First-principles data

crystal  space group  system  theory  remark  result
VNbN2  Pmm2  -  rev-vdW-DF2  -  electronic density of states near the Fermi level (within about 0.4 eV) 0.173 states/eV per atom
Co6AlP4  P-6m2  -  r2SCAN  -  electronic density of states near the Fermi level (within about 0.4 eV) 0.580 states/eV per atom
GaB5N3P3  P3m1  4.5 GPa  r2SCAN+rVV10  -  electronic density of states near the Fermi level (within about 0.4 eV) 0.094 states/eV per atom
Ru3CaSr2O9  P4/mmm  -  r2SCAN  -  electronic density of states near the Fermi level (within about 0.4 eV) 0.267 states/eV per atom; near-EF spin polarization -60.41 %
rock-salt HgTe  Fm-3m  -  r2SCAN  -  electronic density of states near the Fermi level (within about 0.4 eV) 0.471 states/eV per atom
Al3Hf3C5  P63/mmc  -1% (0001) biaxial strain  rSCAN  -  electronic density of states near the Fermi level (within about 0.4 eV) 0.075 states/eV per atom
TiVO4  P-421m  -  r2SCAN  -  electronic density of states near the Fermi level (within about 0.4 eV) 0.351 states/eV per atom; near-EF spin polarization 99.74 %; maximum spin magnetic moment on a single atom 1.049 Bohr magnetons
SnSe2 (tin diselenide)  Fd-3m  in the unit cell of SnS2  r2SCAN  doubtful  electronic density of states near the Fermi level (within about 0.4 eV) 0.125 states/eV per atom
Ta7HfN8  Cmmm  -  PBEsol  -  electronic density of states near the Fermi level (within about 0.4 eV) 0.393 states/eV per atom
ReTiS3Se  P3m1  -3% biaxial strain in (0001), no Poisson relaxation  PBE+D3(BJ)  doubtful  electronic density of states near the Fermi level (within about 0.4 eV) 0.618 states/eV per atom; near-EF spin polarization 4.36 %
Zr3NbO8  P-4m2  -2% (001) biaxial strain  PBEsol  doubtful  electronic density of states near the Fermi level (within about 0.4 eV) 0.265 states/eV per atom; strain energy per atom 16.87 meV atom⁻¹
WMo3C4  P63/mmc  +2.4% biaxial strain in the (0001) plane, other dimensions held  SCAN  -  electronic density of states near the Fermi level (within about 0.4 eV) 0.365 states/eV per atom
WTa6Si7  C2/m  -  PBEsol  -  electronic density of states near the Fermi level (within about 0.4 eV) 0.374 states/eV per atom
Hf5C5O2  C2/m  -  LDA  -  electronic density of states near the Fermi level (within about 0.4 eV) 0.153 states/eV per atom
TaSiC2  P3m1  +0.5% (0001) biaxial strain  AM05  doubtful  electronic density of states near the Fermi level (within about 0.4 eV) 0.184 states/eV per atom
Pt3Ni4  C2/m  no spin  PBEsol  doubtful  electronic density of states near the Fermi level (within about 0.4 eV) 1.943 states/eV per atom